An O atom (neighbours In at 2.18 Å (which has 5 O), In at 2.22 Å (5 O), In at 2.26 Å (6 O), In at 2.27 Å (5 O)) in amorphous InGaZnO4 quenched at 270 K/ps (defect-free, quenched sample 8, 1 eV broadening, energy scale calibrated to ZnO's measured peak) was studied in r²SCAN with half a core hole (remark: such values missed their lab check; a learned potential made the glass), where its O K-edge onset energy (σ = 0.25 Mb) equals 531.14 eV, its intensity-weighted mean energy of the O K-edge absorption (528–548 eV) equals 538.14 eV, its O K-edge NEXAFS peak position (1st of 3) equals 533.1 eV, its position of the 2nd of 3 oxygen K-edge absorption peaks equals 537.5 eV and its energy of the 3rd of 3 absorption maxima at the oxygen K edge equals 547.0 eV.
An O atom (neighbours Ga at 1.82 Å (which has 4 O), Ga at 1.85 Å (5 O), Zn at 1.94 Å (4 O)) in amorphous 2:3:1 indium-gallium-zinc oxide (defect-free, quenched sample 3, 1 eV broadening, energy scale calibrated to ZnO's measured peak) was studied in r²SCAN with a full core hole (remark: such values missed their lab check; a learned potential made the glass), where its O K-edge onset energy (σ = 0.25 Mb) equals 532.89 eV, its intensity-weighted mean energy of the O K-edge absorption (528–548 eV) equals 538.74 eV, its O K-edge NEXAFS peak position (1st of 2) equals 535.2 eV and its position of the 2nd of 2 oxygen K-edge absorption peaks equals 546.6 eV.
Within r²SCAN with half a core hole, an O atom (neighbours Ga at 1.85 Å (which has 4 O), In at 2.10 Å (5 O), In at 2.16 Å (5 O)) in amorphous indium-gallium oxide (1:2 In:Ga) (defect-free, quenched sample 5, 1 eV broadening, energy scale calibrated to ZnO's measured peak) (remark: such values missed their lab check; a learned potential made the glass) is found to have an O K-edge onset energy (σ = 0.25 Mb) of 531.96 eV, an intensity-weighted mean energy of the O K-edge absorption (528–548 eV) of 538.66 eV, an O K-edge NEXAFS peak position (1st of 4) of 533.8 eV, a position of the 2nd of 4 oxygen K-edge absorption peaks of 536.1 eV, an energy of the 3rd of 4 absorption maxima at the oxygen K edge of 539.0 eV and a photon energy of the 4th of 4 absorption maxima at the oxygen K edge of 545.8 eV.
Within r²SCAN with a full core hole, an O atom (neighbours Zn at 1.91 Å (which has 4 O), In at 2.16 Å (5 O), In at 2.24 Å (6 O), In at 2.33 Å (6 O)) in amorphous 3:2:1 indium-gallium-zinc oxide (defect-free, quenched sample 2, 1 eV broadening, energy scale calibrated to ZnO's measured peak) (remark: such values missed their lab check; a learned potential made the glass) is found to have an O K-edge onset energy (σ = 0.25 Mb) of 532.01 eV, an intensity-weighted mean energy of the O K-edge absorption (528–548 eV) of 538.30 eV, an O K-edge NEXAFS peak position (1st of 3) of 533.7 eV, a position of the 2nd of 3 oxygen K-edge absorption peaks of 538.3 eV and an energy of the 3rd of 3 absorption maxima at the oxygen K edge of 546.5 eV.